GaAs (gallium(III) arsenide), (Ga_As–Cu_Ga) defect complex, ground-state configuration in each charge state | DD-r2SCAN | minimum eigenvalue of the elastic dipole tensor P(q = -1), electron chemical potential at the VBM (positive for a defect that expands the host): -8.6 eV | middle of the three eigenvalues of the elastic dipole P, charge state q = -1, Fermi level pinned at the VBM, P > 0 for expansion: 0.3 eV | largest principal value of the elastic dipole tensor in charge state -1 with the Fermi level at the VBM (positive for lattice expansion): 5.7 eV
non-crystalline In-Zn oxide of metal composition In:Zn = 1:3, Zn atom (with a share of the trapped electrons; neighbours O at 1.96, 2.01 and 2.01 Å; nearest metal Zn at 2.80 Å; 1.48 Å from the defect) at an O vacancy (charge 0; the missing O was bonded to 1 In and 3 Zn; nearest metals Zn at 1.5 Å, Zn at 1.5 Å, In at 2.1 Å, Zn at 2.5 Å and Zn at 3.0 Å) | LAK on r2SCAN geometries (remark: such values missed their lab check; a learned potential made the glass; it may ionize in a larger cell; the sign means little, as η is near 1) | ⁶⁷Zn NQCC (C_Q): -9.3 MHz | quadrupolar asymmetry parameter η_Q: 0.93
amorphous Al2O3 with 7.2 OH per nm², reaction O-H* + WF6 → O-WF5* + HF (first ligand exchange), 1.11 nm² cell | ωB97M-V//r2SCAN+rVV10 (remark: r2SCAN+rVV10 missed its lab check on barriers; one patch of a glass that a learned potential made; other bonds change too) | E_a (relative to the adsorbed state): 0.41 eV | TS energy vs. separated reactants: -1.01 eV | barrier for the back reaction of the adsorbed products: 0.44 eV | ΔE‡_overall, largest rise from any state to a subsequent one, desorption step included: 0.53 eV
adsorbate-free Mo(110), Si atom (bonded to 2 H and 2 N, and to 2 Mo of the surface) of intact adsorbed SiH2(NMe2)2, coverage 0.89 × 10¹⁴ cm⁻² | RPBE ΔSCF on r2SCAN+rVV10 geometries (remark: not checked against measurements) | core-level Si 2p3/2 binding-energy shift (relative to Si bonded to 2 H and 2 N in gaseous SiH2(NMe2)2, after adding the adsorbate-free surface's work function): -1.24 eV
amorphous In-Ga oxide (In:Ga = 2:1), O atom (bonded to 2 In and 2 Ga; 2.38 Å from the defect) at interstitial H (charge -1; as H on metal; nearest metals Ga at 1.7 Å, In at 2.2 Å, In at 2.8 Å, Ga at 2.9 Å and Ga at 3.1 Å) | r²SCAN (remark: not checked against measurements; a learned potential made the glass; the structure isn't a minimum in HSE06; usually not the lowest form at this charge; without the cell's charged background, about 0.2 eV higher per unit of positive charge; with the core hole its sign may differ) | initial-state ΔBE(O 1s) vs. the O mean in the defect-free film: -0.03 eV | O 1s BE shift (initial state only, same atom, defective minus pristine): 0.04 eV
elementary step HI_ad → H_ad + I_ad on the Rh(111) surface in the presence of 9.9 coadsorbed CO per nm², 1.01 nm² surface supercell | harmonic transition-state theory on optB88-vdW//rev-vdW-DF2 (remark: the same calculation in rev-vdW-DF2 missed its lab check on clean surfaces' barriers; any barrier to entering the layer is left out) | log10 of the reactive uptake coefficient at 300 °C, excluding site blocking by the layer: -2.7
glassy Hf2Si2O5N2, reaction Si-O + NH3 → Si-NH2 + H-O of one molecule with one Si-O bond, single Si–O bond (1.61 Å) selected for a low-lying transition state, with the Si under attack coordinated by 3 O + 1 N and the leaving O coordinated by 1 Si + 1 Hf, angle to the bond 166° | r2SCAN+rVV10 (remark: barely checked against measurements; a learned potential made the glass; other bonds change too; probably about 0.2 eV too low, to judge by coupled cluster on molecules; the search is unsure in glasses with a metal; the highest of 2 saddles; the attacked bond doesn't fully break; a higher saddle may lie on the way) | TS energy (relative to the isolated molecule and bare glass): 0.52 eV
HfO2:In (Pca2₁, 6.25% cation-site substitution, 1.56% of O sites vacant for charge balance), biaxially strained (+2%) (111) film, single Hf30In2O63 SQS, coherent polarization reversal through the tetragonal structure | r²SCAN (remark: not checked against measurements; the tetragonal structure is distorted) | switching barrier E_b: 48.3 meV per formula unit | relative energy of the reversed state (initial state = 0, dopants not redistributed): -6.6 meV per formula unit | c-axis spontaneous polarization, half the polarization change on switching: 43.3 μC/cm²
AlN (aluminum nitride) (space group P6_3mc, #186), periodically ordered alloy containing 1 Y_Al per 8 Al lattice sites, B4 parent lattice, cell formula Al7YN8, cell symmetry P3m1, total charge 0 | r²SCAN (remark: good to about 1 Å³) | volume change per Y atom relative to the pure host: 13.7 Å3
otherwise H-passivated Si(001)-(2×1) surface, band of the antisymmetric deformation of GeH3 bonded to Ge (2 modes per cell) at the reacting site after the step Ge2H6(g) → Ge2H5* + H* (at the two atoms of one dimer (bare Ge and bare Ge)), 2.4 nm² supercell | PBEsol (remark: not checked against measurements; the product may have lower forms; rough, from few k-points) | per-cell infrared absorption intensity summed over x and y in the surface plane: 47 km/mol
Ni(CH2CHCH2)2* scission to Ni(CH2CHCH2)(CH2CCH2)* + H* over Ni-terminated δ-phase Ni2Si (100) (lattice axes b < a < c) carrying 2.9 preadsorbed N(CH3)2 per nm², 1.05 nm² surface supercell | harmonic transition-state theory on r2SCAN+rVV10//rev-vdW-DF2 (remark: the same calculation in rev-vdW-DF2 missed its lab check on clean surfaces' barriers; the layer rearranges into a higher form than its reference, and a lower one may exist; may be too fast, as any rise to the separated fragments isn't counted) | log10 of the reactive uptake coefficient at 300 °C, excluding site blocking by the layer: 0.0
entrance-channel complex of the gas-phase Ta(NH2)3Cl2 + NH3 → Ta(NH2)4Cl + HCl protolysis, singlet spin state | ωB97X-D3(BJ) | ΔS(298 K, 1 bar) relative to separated reactants: -139.6 J/(mol K) | sum of Hirshfeld charges on the atoms of the first reactant: -0.25 e
cubic diamond (carbon), (O_C–Al_C) defect complex, charge -2, spin 1/2, about C1 symmetry, nucleus: C with 1 O at 1.29 Å and 3 C at 1.50 to 1.53 Å, 3.0 Å from the atom with the most spin | HSE06 | smallest-magnitude principal component of the carbon-13 HFC tensor: 22.2 MHz | A(¹³C) principal value (second largest in magnitude): 22.6 MHz | A(¹³C) principal value (largest in magnitude): 35.8 MHz | core-polarization correction to the ¹³C Fermi-contact hyperfine coupling: -3.33 MHz
amorphous In-Zn oxide (In:Zn = 1:5), Zn atom (bonded to 4 O; 3.52 Å from the defect) at interstitial H (charge -1; as a hydroxyl; nearest metals Zn at 2.0 Å, Zn at 2.3 Å, Zn at 2.5 Å, Zn at 2.5 Å and Zn at 2.8 Å) | r²SCAN (remark: not checked against measurements; a learned potential made the glass; it may ionize in a larger cell; metals trap two of the electrons, and in HSE06 such forms are almost never as stable as charge +1; without the cell's charged background, about 0.2 eV higher per unit of positive charge; with the core hole its sign may differ) | initial-state ΔBE(Zn 1s) vs. the Zn mean in the defect-free film: -0.15 eV | Zn 1s BE shift (initial state only, same atom, defective minus pristine): -0.24 eV
α-quartz SiO2(0001) with 9.7 geminal silanols per nm², etch step (*O)2SiF(OH) + HF(g) + NH3(g) → (*O)SiF2(OH) + *OH + NH3(g) (HF breaking the Si-O back bond, with NH3 as the proton's relay), 1.44 nm² cell | transition-state theory on r2SCAN+rVV10 (remark: this method missed its lab check on barriers) | log10(k/s⁻¹) from the adsorbed state at 25 °C: -6.3 | log10(k/s⁻¹) from the adsorbed state at 250 °C: 1.8 | log10(k/s⁻¹) from the adsorbed state at 600 °C: 6.1
rutile titania (space group P4_2/mnm, #136), Co_Ti, net spin moment: 4 μB for charge -1, 3 μB for charge -2 | DD-r2SCAN (remark: the spin is unsure; depends on the cell's size; the host also self-traps holes; such barriers missed their lab check, and real ones can be far lower) | ΔE_b for hole capture, q = -2 (classical, from potential energy curves along the configuration coordinate): 0.13 eV | E_b (Marcus), hole capture, q = -2: 0.14 eV
baddeleyite-type hafnia, Rh_i, charge 0, spin 1/2, about C1 symmetry, nucleus: Hf with 7 O at 2.04 to 2.35 Å, 2.9 Å from the atom with the most spin | PBEsol on HSE06 geometries (remark: this charge is never the stable one) | net spin within the atom's Voronoi cell: -0.005 electrons
CHCCCHCCO* on Ir(100) | optB88-vdW//rev-vdW-DF2 (remark: the same calculation in rev-vdW-DF2 missed its lab check) | formation energy w.r.t. CH4(g) + H2O(g) + H2(g): 6.47 eV
Al(EtCp)I adsorbed on Al-terminated Ni2Al3(10-11) | RPBE//rev-vdW-DF2 (remark: the same calculation in rev-vdW-DF2 missed its lab check; some starts fell apart, so it may be short-lived) | energy of formation from Al(s), CH4(g), HI(g) and H2(g): 6.35 eV
bare (001) facet of the β polymorph of Mo2N, ordered monolayer of the amine C4H11N (R-NH2 → RNH2*, R = butyl), 5.54 molecules/nm², 1 per cell | rev-vdW-DF2 (remark: r2SCAN+rVV10's magnetism here may be an artefact) | number of tail bonds in the gauche conformation: 0 per cell | average number of bonds to the surface: 1 per molecule | N(molecule)–Mo(surface) bond length: 2.30 Å
migration of the H atom deeper into ZrSi2 at its Si-terminated (021) surface, axes c < a < b, 1.6 H atoms/nm², from its most stable site on the surface to that up to 2.58 Å deep, no tunneling | RPBE + harmonic transition-state theory on rescaled rev-vdW-DF2 geometries and vibrations (remark: not checked against measurements) | lg(k/s⁻¹) at 200 °C: 3.4 | lg(k/s⁻¹) at 300 °C: 5.1 | lg(k/s⁻¹) at 400 °C: 6.2
4H-SiC (P63mc) with V on 1.56% of the Si sites (7.6×10²⁰ cm⁻³), periodic array of neutral dopants, site beside 4 C (quasi-cubic), at the undoped r2SCAN lattice, site symmetry m, no spin-orbit coupling | HSE06 on r2SCAN geometries (remark: not checked against measurements; another form is close in energy, and other methods may prefer it) | total moment μ_tot per dopant: 1 Bohr magnetons | local magnetic moment of V: 1.01 Bohr magnetons | local magnetic moment on the neighbors of V: -0.09 Bohr magnetons
H-covered buckled-dimer Si0.5Ge0.5(100)-p(2×2) (3.3 H per nm², starting from the bare surface), removal of one surface atom as GeH(g), surface unit cell of 1.23 nm² | HSE06//r2SCAN+rVV10 (remark: not checked against measurements; an upper bound; one random arrangement of the alloy) | ΔE_rem (minimum over sites found, any ligands supplied by the surface): 5.82 eV
amorphous In-Ga-Zn-O (In:Ga:Zn = 1:3:2), O atom (bonded to 1 In, 1 Ga and 2 Zn at 1.86 to 2.24 Å), non-defective cell, melt-quench realization 6 | HSE06 on r2SCAN geometries (remark: such values missed their lab check; a learned potential made the glass) | electric quadrupole coupling constant C_Q of the O-17 nucleus: 2.36 MHz
SrHfO3 perovskite with combined Bi_Sr and K_Sr substitution (1 and 1 per 8 f.u.), 0 K clamped monodomain response, lowest-energy atomic arrangement found, zero-stress geometry in Pm, axes a_pc ≤ b_pc ≤ c_pc | PBEsol (remark: the same calculation in r2SCAN+rVV10 missed its lab check; the cell is polar, so this may be a frozen ferroelectric's response) | directionally averaged static relative permittivity ε_r: 42.8 | static dielectric constant along a: 48.7 | total (electronic + ionic) dielectric constant along b: 44.3 | static relative permittivity along the c axis: 35.3
HfZrO4 (HZO) (space group Pc, #7), (W_Hf–C_O) defect complex, polar orthorhombic phase, Hf and Zr in alternate (001) planes, charge -1, spin 1/2, on the O site with 1 Hf and 2 Zr at a mean 2.11 Å, about C1 symmetry, nucleus: Zr with 6 O at 2.05 to 2.25 Å and 1 C at 2.22 Å, 3.17 Å from the atom with the most spin | HSE06 (remark: hardly checked against measurements for such a metal; the isotropic part is numerically unsure by about 3 MHz; the isotropic part lacks core polarization) | ⁹¹Zr principal hyperfine coupling constant of smallest magnitude: 7.32 MHz | zirconium-91 principal hyperfine coupling (intermediate in magnitude): 8.87 MHz | A(⁹¹Zr) principal value (largest in magnitude): 11.5 MHz
antipolar Pbca phase of Hf0.5Zr0.5O2 with 12.5% Ce substitution on the cation sublattice, in-plane lattice fixed to the polar phase's (111) plane at -2% biaxial strain, most stable orientation of this phase, one Hf14Zr14Ce4O64 special quasirandom structure | PBEsol (remark: not checked against measurements) | pseudocubic lattice parameter, shortest axis: 5.041 Å | b_pc (a_pc ≤ b_pc ≤ c_pc): 5.088 Å | length of the longest pseudocubic cell edge: 5.225 Å
bare Al(111) substrate, ordered monolayer of the thiol C12H26S (R-SH → RS* + ½ H2, R = dodecyl) | optB88-vdW on rev-vdW-DF2 geometries (remark: this kind of calculation missed its lab check) | grafting density giving the lowest per-molecule energy (of 3.63, 4.15 and 4.84): 4.15 molecules/nm²
amorphous Al2O3 film on amorphous In3GaZn2O8, Ga atom (bonded to 4 O at 1.81 to 1.91 Å; 3.0 Å from the defect's centre; 2.1 Å into the amorphous In3GaZn2O8 from the interface) at an O vacancy (charge +2; 0.6 Å into the amorphous In3GaZn2O8 from the interface) in a stack | r2SCAN ΔSCF on HSE06 geometries (remark: atoms' shifts narrowly missed their lab check; one small model of the interface; includes a wider rearrangement of the stack; atoms move off their sites) | Ga 2p XPS peak shift toward higher binding energy from the average position inside the amorphous In3GaZn2O8 before the defect is introduced: 0.47 eV
PtSe2/In2Te3 heterobilayer with polar α-In2Se3-type In2Te3, 2×2 PtSe2 on the octahedral side of a √3×√3 polar layer strained to match, 30° twist, P away from PtSe2 | optB86b-vdW (remark: not checked against measurements) | VBM energy with the top-side vacuum level set to zero: -5.639 eV | E_CBM − E_vac (top side): -5.061 eV
ZrN (zirconium mononitride) (space group Fm-3m, #225), one Br atom captured by the Zr monovacancy, bromine with 6 N and 4 Zr in its coordination shell | r²SCAN | ħω_min of the three Br normal modes (frozen host): 23 meV | second-lowest of the three local vibrational mode energies of Br (host atoms fixed): 23 meV | energy of the highest of the three local vibrational modes of Br in a frozen host lattice: 29 meV
GaN (gallium(III) nitride), Cr_Ga, charge -1, spin 2, about C3v symmetry, nucleus: Ga with 4 N at 1.89 to 1.96 Å, 3.2 Å from the atom with the most spin, mean of 6 alike | DD-PBE0 on HSE06 geometries | e²qQ/h for ⁶⁹Ga: -14.1 MHz | net spin within the atom's Voronoi cell: 0.017 electrons